Simulation summary

RPBE + dilute-defect thermodynamics gives titanium disilicide (TiSi<sub>2</sub>) (Cmcm) (0.2 at.% Ti-rich) (remark: the same calculation in r2SCAN missed its lab check on diffusion in compounds; a lower path may exist) an effective activation energy at 300 °C of diffusion by the Ti vacancy, formation plus migration (along c) of 6.14 eV, an effective activation energy at 300 °C of diffusion by the divacancy, formation plus migration (along c) of 4.55 eV and an effective activation energy at 300 °C of diffusion by the Ti interstitial, formation plus migration (along c) of 5.06 eV.